DFT results

When amorphous ZTO (Sn:Zn = 59:41) is calculated with r2SCAN+rVV10 (remark: a learned potential made the glass), the dens. is 6.374 g/cm³, the Young's modulus E is 122.618 GPa, the mean coordination of the cations is 5.325, the average bond length d_avg is 2.050 Å and the formation energy per atom is -1.705 eV per atom.
When amorphous Fe-B-Nb (22 at.% B and 8 at.% Nb, balance Fe) is calculated with r2SCAN (remark: a learned potential made the glass), the mass density ρm is 7.43 g/cm³.
When amorphous Se-Ge-Te (39 at.% Ge and 21 at.% Te, balance Se) is calculated with r2SCAN+rVV10 (remark: a learned potential made the glass), the mass density ρm is 4.76 g/cm³.
We ran r2SCAN+rVV10 on amorphous aluminum magnesium oxide (Al0.7Mg0.3O1.35) (remark: a learned potential made the glass) and found that its mass density ρm is 3.06 g/cm³.
We ran r2SCAN+rVV10 on amorphous As29Ga18S53 (remark: a learned potential made the glass) and found that its mass density ρm is 3.45 g/cm³.
We ran a learned potential on amorphous SiTaON (27.6 at.% Si, 8.3 at.% Ta, 40.4 at.% O and 23.7 at.% N) and found that its dens. is 3.934 g/cm³, its number density (ρN) is 72.953 atoms/nm³ and its average cation CN is 4.224.
When amorphous IZO (In:Zn = 85:15) is calculated with r2SCAN+rVV10 (remark: a learned potential made the glass), the mass density ρm is 6.68 g/cm³.
When amorphous hafnium aluminum oxide (Hf0.58Al0.42O1.79) is calculated with r2SCAN+rVV10 (remark: a learned potential made the glass), the dens. is 7.508 g/cm³, the Young's modulus E is 155.589 GPa, the mean coordination of the cations is 5.826, the average bond length d_avg is 2.012 Å and the formation energy per atom is -3.533 eV per atom.
We ran r2SCAN on amorphous Fe-P-Nb-Co (14 at.% P, 12 at.% Nb and 5 at.% Co, balance Fe) (remark: a learned potential made the glass) and found that its dens. is 7.544 g/cm³, its mean coordination number ⟨r⟩ is 12.48, its average bond length d_avg is 2.620 Å and its formation energy per atom is -0.080 eV per atom.
When amorphous silicon aluminum tantalum oxide (Si0.7Al0.2Ta0.1O1.95) is calculated with a learned potential, the dens. is 2.776 g/cm³, the number density (ρN) is 66.351 atoms/nm³ and the average cation CN is 4.107.
We ran r2SCAN+rVV10 on amorphous Te-Sb-Si (19 at.% Sb and 18 at.% Si, balance Te) (remark: a learned potential made the glass) and found that its mass density ρm is 5.11 g/cm³.
We ran r2SCAN+rVV10 on amorphous Al2O3/B2O3-doped SiO2 (14.8 mol% Al2O3 and 3.6 mol% B2O3) (remark: a learned potential made the glass) and found that its dens. is 2.295 g/cm³, its Young's modulus E is 68.901 GPa, its mean coordination of the cations is 3.972, its average bond length d_avg is 1.640 Å and its formation energy per atom is -2.961 eV per atom.
We ran r2SCAN+rVV10 on amorphous S-Ge-Sb-Se (22 at.% Ge, 20 at.% Sb and 19 at.% Se, balance S) (remark: a learned potential made the glass) and found that its dens. is 4.067 g/cm³, its Young's modulus E is 22.504 GPa, its mean coordination number ⟨r⟩ is 2.660, its average bond length d_avg is 2.425 Å and its formation energy per atom is -0.202 eV per atom.
When amorphous Ti-La-O (cation ratio Ti:La = 92:8) is calculated with r2SCAN+rVV10 (remark: a learned potential made the glass), the dens. is 4.190 g/cm³, the Young's modulus E is 116.469 GPa, the mean coordination of the cations is 5.851, the average bond length d_avg is 2.004 Å and the formation energy per atom is -3.347 eV per atom.
We ran r2SCAN+rVV10 on amorphous Se-Te-Ga (22 at.% Te and 14 at.% Ga, balance Se) (remark: a learned potential made the glass) and found that its mass density ρm is 4.82 g/cm³.
When amorphous silicon sodium oxide (Si0.65Na0.35O1.475) is calculated with r2SCAN+rVV10 (remark: a learned potential made the glass), the mass density ρm is 2.34 g/cm³.
When amorphous Ge20P12In8Se60 is calculated with r2SCAN+rVV10 (remark: a learned potential made the glass), the dens. is 4.318 g/cm³, the Young's modulus E is 21.844 GPa, the mean coordination number ⟨r⟩ is 2.807, the average bond length d_avg is 2.433 Å and the formation energy per atom is -0.217 eV per atom.
When amorphous Te-As (49 at.% As, balance Te) is calculated with r2SCAN+rVV10 (remark: a learned potential made the glass), the dens. is 5.361 g/cm³, the Young's modulus E is 19.660 GPa, the mean coordination number ⟨r⟩ is 2.570, the average bond length d_avg is 2.638 Å and the formation energy per atom is 0.122 eV per atom.
When amorphous Fe-P-C (10 at.% P and 7 at.% C, balance Fe) is calculated with r2SCAN (remark: a learned potential made the glass; some cells are partly ordered), the mass density ρm is 7.26 g/cm³.
When amorphous Te-Ge-Sn (39 at.% Ge and 8 at.% Sn, balance Te) is calculated with r2SCAN+rVV10 (remark: a learned potential made the glass), the dens. is 5.613 g/cm³, the Young's modulus E is 29.404 GPa, the mean coordination number ⟨r⟩ is 2.930, the average bond length d_avg is 2.750 Å and the formation energy per atom is 0.020 eV per atom.
We ran r2SCAN+rVV10 on amorphous Ta-Y-O (cation ratio Ta:Y = 78:22) (remark: a learned potential made the glass) and found that its mass density ρm is 7.64 g/cm³.
When amorphous Fe-B (12 at.% B, balance Fe) is calculated with r2SCAN (remark: a learned potential made the glass), the dens. is 7.460 g/cm³, the mean coordination number ⟨r⟩ is 12.34, the average bond length d_avg is 2.516 Å and the formation energy per atom is 0.092 eV per atom.
We ran r2SCAN+rVV10 on amorphous Ge17Se83 (remark: a learned potential made the glass) and found that its dens. is 4.158 g/cm³, its Young's modulus E is 11.897 GPa, its mean coordination number ⟨r⟩ is 2.343, its average bond length d_avg is 2.371 Å and its formation energy per atom is -0.068 eV per atom.
We ran r2SCAN+rVV10 on amorphous tantalum titanium lanthanum oxide (Ta0.5Ti0.3La0.2O2.15) (remark: a learned potential made the glass) and found that its mass density ρm is 6.68 g/cm³.